Computed values

We ran r2SCAN meta-GGA on H_i near the SiO₂/Si(001) interface in model 3 (d = 1.3 Å from interface 1 into a-SiO₂, bonding: 1 Si (q = +1), 1 Si (q = -1)) (remark: one site in one model; one charge is only metastable; its rebonding leaves an atom further out short of a bond; the same calculation in HSE06 missed its lab check) and found that its trap energy E_T − E_V for the +1/-1 transition, referenced to the Si valence band is 1.03 eV.